Calculated properties

We ran PBEsol on HSE06 geometries on the Zn–Fe complex (Zn$_{\mathrm{Si}}$–Fe$_{\mathrm{i}}$) in diamond cubic silicon (charge -1, spin 3/2, about C3v symmetry, nucleus: Si with 4 Si at 2.34 to 2.39 Å and 1 Fe at 2.46 Å, 2.46 Å from the atom with the most spin, mean of 3 alike) and found that its local spin population from Voronoi analysis is 0.049 electrons.
When the N–P complex (N$_{\mathrm{C}}$–P$_{\mathrm{C}}$) in 4H-silicon carbide (4H polytype, charge +1, spin 1/2, on the hexagonal site of C and the hexagonal site of C, about C1 symmetry, nucleus: C with 4 Si at 1.85 to 1.89 Å, 1.85 Å from the atom with the most spin) is calculated with r²SCAN on HSE06 geometries (remark: sensitive to the k-mesh), the local spin population from Voronoi analysis is 0.039 electrons.
When the C–C complex (C$_{\mathrm{N}}$–C$_{\mathrm{N}}$) in sinoite (disilicon dinitride oxide) (charge +1, spin 1/2, about C1 symmetry, nucleus: Si with 1 O at 1.62 Å, 2 N at 1.71 to 1.72 Å and 1 C at 1.83 Å, 1.83 Å from the atom with the most spin) is calculated with DD-PBE0 on HSE06 geometries (remark: this charge is never the stable one), the local spin population from Voronoi analysis is 0.011 electrons.
When C on O's site in α-quartz SiO2 (P3221) (charge 0, spin 1, about C1 symmetry, nucleus: Si with 3 O at 1.61 to 1.62 Å and 1 C at 1.79 Å, 1.79 Å from the atom with the most spin, the lower in isotropic coupling's size of 2 such) is calculated with PBEsol on HSE06 geometries, the local spin population from Voronoi analysis is 0.048 electrons.
When a Li interstitial (Li$_{\mathrm{i}}$) in monoclinic hafnium oxide (charge 0, spin 1/2, about C1 symmetry, nucleus: Hf with 7 O at 2.03 to 2.25 Å, 3.65 Å from the atom with the most spin) is calculated with DD-PBE0 on HSE06 geometries (remark: this charge is never the stable one), the local spin population from Voronoi analysis is 0.008 electrons.
We ran PBEsol on HSE06 geometries on the Mg–O complex (Mg$_{\mathrm{Si}}$–O$_{\mathrm{N}}$) in beta-silicon nitride (No. 176) (charge 0, spin 1/2, on the N site with 3 Si at a mean 1.74 Å, about C1 symmetry, nucleus: Si with 4 N at 1.72 to 1.74 Å, 1.74 Å from the atom with the most spin, the higher in isotropic coupling's size of 2 such) and found that its local spin population from Voronoi analysis is 0.003 electrons.
We ran DD-PBE0 on HSE06 geometries on a vacancy on the As sublattice (V$_{\mathrm{As}}$) in ZB gallium arsenide (charge +2, spin 1/2, about C3v symmetry, nucleus: Ga with 4 As at 2.45 to 2.48 Å, 3.82 Å from the atom with the most spin, mean of 3 alike) (remark: this charge is never the stable one) and found that its local spin population from Voronoi analysis is 0.007 electrons.